Simulation summary

With r2SCAN, we obtain for a carbon-for-oxygen substitution in monoclinic HfO₂ in P2₁/c (3-fold Hf-coordinated O site, mean distance 2.08 Å, total magnetic moment 0 μB for q = +2 and 1 μB for q = +1, metastable configuration for q = +2) (remark: one charge is never the lowest (negative U); the spin is unsure; a lower electronic state was found; such barriers missed their lab check, and real ones can be far lower) a classical e⁻ capture barrier (CCD curve crossing, q_initial = +2) of 0.58 eV and a non-radiative electron-capture barrier by Marcus theory, starting from charge state +2 of 0.48 eV. With DD-r2SCAN, we obtain for a complex of iron at an interstitial site and hydrogen at an interstitial site in diamond cubic Si in Fd3̄m (net magnetization 2 μB (q = +1), 3 μB (q = 0), metastable geometry for q = 0) (remark: one vibration describes it poorly; the carrier changes its orbital on the way; from an extrapolated curve; such barriers missed their lab check, and real ones can be far lower) a classical e⁻ capture barrier (CCD curve crossing, q_initial = +1) of 0.00 eV and a non-radiative electron-capture barrier by Marcus theory, starting from charge state +1 of 0.00 eV. Calculations on a complex of a boron-for-silicon substitution and hydrogen at an interstitial site in beta-Si₃N₄ (net magnetization 1 μB (q = -1), 0 μB (q = -2), metastable geometry for q = -1) with r2SCAN (remark: it has rearranged away from the named sites; one charge is never the lowest (negative U); the pair isn't bound at some charges; the carrier changes its orbital on the way; such barriers missed their lab check, and real ones can be far lower) yield a classical e⁻ capture barrier (CCD curve crossing, q_initial = -1) of 1.63 eV, a non-radiative electron-capture barrier by Marcus theory, starting from charge state -1 of 2.25 eV and an Eb (Marcus), hole capture, q = -2 of 0.22 eV. With HISS, we obtain for a cadmium-for-gallium substitution in wurtzite GaN in P6₃mc (spin magnetic moments of 1 and 0 μB in charge states 0 and -1, respectively) (remark: from an extrapolated curve; such barriers missed their lab check, and real ones can be far lower) an Eb,p (classical, CC diagram, q = -1 before capture) of 0.04 eV.